compound, space group, system, theory, result
La6AsP3Se2, C2, +2.4% biaxial strain in the (100) plane, r2SCAN meta-GGA, mean density of states in a window of roughly ±0.4 eV centred on EF 0.348 states/eV per atom; ΔE vs. the undeformed cell 12.02 meV atom⁻¹; ⟨σ∥⟩ (tension positive) 2.765 GPa
Pt₃Ag₂, C2/m, -, optB88-vdW, mean density of states in a window of roughly ±0.4 eV centred on EF 0.856 states/eV per atom